## tetragonal Ba2Sr2P2O (No. 139), +1% (001) biaxial strain
evGW0@r2SCAN results
calculated minimum vertical band gap: 1.477 eV

## tetragonal MgZr2Sn (No. 139)
r2SCAN+SOC results
formation energy: -0.4 eV per atom

## In2Al2AsSb3 (R3m)
r2SCAN meta-GGA results
calculated minimum vertical band gap: 0.157 eV

## monoclinic diniobium pentoxide (Nb2O5) (No. 12), under uniaxial strain of +1.6% in the [100] direction
DFT (PBEsol) results
low-frequency dielectric constant: 31
expt.: unstrained Nb2O5 (amorphous): static permittivity 40

## orthorhombic ordered CdS0.2Te0.8 (No. 44)
SCAN+rVV10 results
mean atomic volume: 32 A^3/atom

## orthorhombic SrAgZn (No. 44)
AM05 results
remark: doubtful: it includes the strain energy of another functional's geometry
formation energy: -0.2 eV per atom

## Ge3Si2C3 (Fmm2)
DFT-LDA results
remark: doubtful: it includes the strain energy of another functional's geometry
formation energy: 0.3 eV per atom

## hexagonal Rn (No. 194), external pressure of 3 GPa
optB86b-vdW results
remark: without LO-TO splitting
highest-frequency Γ mode without LO–TO splitting: 70 cm^-1

## monoclinic CaGeTeSe (No. 10)
rev-vdW-DF2 results
direction-averaged hole mass mh (harmonic mean): 0.441 m₀

## Ta3WCo2 (Fmm2), +1.5% biaxial strain in the (001) plane
DFT-LDA results
average DOS within approximately ±0.2 eV of the Fermi level: 0.868 states/eV per atom

## LaPdGeC (P4/nmm)
DFT (PBEsol) results
mean atomic volume: 18 A^3/atom

## tetragonal LaCu2B2C (No. 139)
r2SCAN meta-GGA results
formation energy: -0.3 eV per atom